crystal & space group & system & method & remark & result \\
\hline
amorphous phase of In-Ga-Zn-O with 3:2:1 cation stoichiometry & - & Ga atom (bonded to 4 O; 3.79 Å from the defect) at interstitial H (charge -1; as a hydroxyl; nearest metals Ga at 2.4 Å, In at 2.8 Å, In at 3.0 Å, In at 3.2 Å and Ga at 3.2 Å) & DFT (r2SCAN) & not checked against measurements; a learned potential made the glass; it may ionize in a larger cell; metals trap two of the electrons, and in HSE06 such forms are almost never as stable as charge +1; includes a lasting rearrangement of the glass; without the cell's charged background, about 0.2 eV higher per unit of positive charge; with the core hole its sign may differ & initial-state Ga 1s binding-energy shift (relative to its element's mean in the defect-free film) -0.08 eV; initial-state Ga 1s binding-energy shift (relative to the same atom without the defect) -0.01 eV \\
MoS$_{2}$ (2H polytype, P63/mmc) containing 5.8×10²⁰ Ta atoms per cm³ on 3.12% of its Mo lattice sites & - & ordered uncharged dopants in a bulk layered crystal, r2SCAN+rVV10-optimized lattice of the undoped material, spin-orbit effects ignored & TASK on r2SCAN+rVV10 geometries & not checked against measurements & number of free holes per dopant 1 \\
(2×2)-O_hcp/Ru(0001) at θ_O = 0.25 & - & O atom (bonded to C and Si) of intact adsorbed Si(nPr)(OMe)3, 0.57 nm⁻² coverage & r2SCAN ΔSCF on r2SCAN+rVV10 geometries & its lab check passed, but had no case like this & core-level O 1s binding energy (from the Fermi level, calibrated to one measured line) 532.68 eV \\
adsorbed SiH$_{3}$CH$_{3}$ on Si-terminated Mo$_{5}$Si$_{3}$(110) & - & - & detailed balance with unit sticking on RPBE//rev-vdW-DF2 & the same calculation in rev-vdW-DF2 missed its lab check on binding energies; some starts fell apart, so it may be short-lived & log10 of the desorption rate constant in s⁻¹ (200 °C) 11.7; log10 of the desorption rate constant in s⁻¹ (300 °C) 12.5; log10 of the desorption rate constant in s⁻¹ (400 °C) 13.0 \\
reaction MoHCp2* → MoH(Cp)* + (Cp)* on Mo/Si-terminated tetragonal MoSi2(110) & - & - & optB88-vdW//rev-vdW-DF2 & this method puts whole depositions too far uphill & reaction energy (each species adsorbed separately) -0.63 eV \\
amorphous In-Zn-O with In:Zn = 1:5 & - & O atom (bonded to 4 Zn; 2.80 Å from the defect) at an O vacancy holding two H (charge +2; as one H on metal and a hydroxyl; the missing O was bonded to 2 In and 2 Zn; nearest metals Zn at 1.9 Å, Zn at 1.9 Å, In at 2.6 Å, In at 2.9 Å and Zn at 3.3 Å) & DFT (r2SCAN) & such values missed their lab check; a learned potential made the glass & quadrupole coupling C_Q of ¹⁷O 3.04 MHz; field-gradient asymmetry η 0.38 \\
NiSi2 & Fm-3m & randomly placed Cu atoms on Si sites, 2.9 per 100 lattice sites, or 4% of the Si sites & DFT-PBEsol & - & typical distance from Cu to the nearest Cu 3.59 Å; typical distance from Cu to the nearest Ni 2.45 Å; typical distance from Cu to the nearest Si 2.56 Å; typical distance from Ni to the nearest Ni 3.71 Å; typical distance from Ni to the nearest Si 2.31 Å; typical distance from Si to the nearest Si 2.66 Å \\
Pca2₁ ZrO$_{2}$ with Ge on 6.25% and Ce on 6.25% of the cation sites & - & zero pressure, one Zr$_{28}$Ge$_{2}$Ce$_{2}$O$_{64}$ SQS & r2SCAN+rVV10 & - & volume per cation site 34.33 Å³; mean polar displacement of the anions from their fluorite sites 0.215 Å \\
ZnF$_{2}$(110) with one added ZnF$_{2}$ unit & - & reaction Zn* + F* + SiBr4(g) → ZnBr* + SiFBr3(g) at the added Zn atom (originally bonded to 5 F), 1.65 nm² supercell & r2SCAN+rVV10 & not checked against measurements & reaction energy of the ligand's uptake -1.11 eV \\
Y-substituted InSb (F-43m, 3.12% Y occupancy on the In site, 4.5×10²⁰ cm⁻³) & - & neutral dopants in a periodic supercell, lattice constants fixed at the undoped r2SCAN+rVV10 values, without SOC & DFT (r2SCAN) & not checked against measurements & mean energy of the Y d level in the conduction band (above the valence band edge) 1.58 eV; bottom of the Y d level in the conduction band (above the valence band edge) 1.40 eV; top of the Y d level in the conduction band (above the valence band edge) 1.75 eV; filling of the Y d level in the conduction band 0.0 %; share on Y of the Y d level in the conduction band 33 % \\
α-cristobalite SiO$_{2}$(101) with 4.9 Q³ silanols/nm² & - & C atom (in a molecule with no bond to the surface; bonded to H, 2 C and Hf; one of 10 alike) of intact adsorbed HfCp2Cl2, 0.61 nm⁻² coverage & r2SCAN ΔSCF on r2SCAN+rVV10 geometries & its lab check passed, but had no case like this & core-level C 1s binding energy (from the vacuum level of the adsorbate-free surface, calibrated to one measured line) 290.51 eV \\
bare Mo(110) & - & Cl atom (bonded to Ta, and to Mo of the surface; one of 2 alike) of intact adsorbed TaCl5, coverage 0.89 per nm² & PBEsol ΔSCF on r2SCAN+rVV10 geometries & not checked against measurements; at best metastable, as a reacted form is lower & core-level Cl 2p3/2 binding-energy shift (relative to Cl bonded to Ta in gaseous TaCl5, a mean over 5 such atoms, after adding the adsorbate-free surface's work function) -2.29 eV \\
amorphous SiOCN network in which 11% of the atoms are hydrogen (simulation cell Si$_{40}$O$_{40}$N$_{18}$C$_{10}$H$_{14}$) & - & reaction Si-O + HBr → Si-Br + H-O of one molecule with one Si-O bond, breaking one 1.63 Å bond, chosen for its low saddle-point energy, between an attacked Si with 4 O ligands and a leaving O linking 2 Si at an angle of 156° & r2SCAN+rVV10 & barely checked against measurements; the glass is a bond-switching model; probably about 0.2 eV too low, to judge by coupled cluster on molecules & transition-state energy (relative to the free gas and the empty glass) 0.46 eV; activation barrier (from the molecule's lowest state beside the bond) 1.05 eV \\
reaction chd* → cyclo[CH2CHCHCHCHCH]* + H* on Rh(111) precovered with 2.5 Me-amd per nm² & - & 1.57 nm² cell, Me-amd: N,N'-dimethylacetamidinate, chd: 1,3-cyclohexadiene & harmonic transition-state theory on RPBE//rev-vdW-DF2 & any barrier to entering the layer is left out; may be too fast, as any rise to the separated fragments isn't counted & log10 of the reaction probability per collision from the gas (300 °C, if the layer doesn't block it) -19.8 \\
HfSi$_{2}$ & Cmcm & C49, cell axes c < a < b, [001] tensile loading with transverse stresses relaxed to zero & RPBE & not checked against measurements; in r2SCAN an instability sets in before the peak & engineering tensile strain at the peak stress 22.5 % \\
amorphous Ga-Zn-O with Ga:Zn = 1:5 & - & O atom (bonded to 2 Ga and 2 Zn; 2.91 Å from the defect) at an O vacancy holding one H (charge +1; as H on metal; the missing O was bonded to 1 Ga and 2 Zn; nearest metals Ga at 1.8 Å, Zn at 1.9 Å, Zn at 2.4 Å, Zn at 3.3 Å and Zn at 3.6 Å) & HSE06 on r2SCAN geometries & such values missed their lab check; a learned potential made the glass & quadrupole coupling C_Q of ¹⁷O -2.51 MHz \\